Calculated properties

Formula; Symmetry; Theory; Remark; Hole conductivity effective mass (directional harmonic mean) [m₀]
Pb₆SSe₃Te₂; C2/m; DFT (r2SCAN); doubtful; 0.146
KNa₂VSe₄ (potassium sodium vanadium selenide); I-42m; hybrid DFT (HSE06); -; 1.033
SrMg2TeO6; R-3; DFT (PBEsol); doubtful; 2.475
Zn₂SrBa₃P₂Sb₂; Pm; rev-vdW-DF2; -; 0.175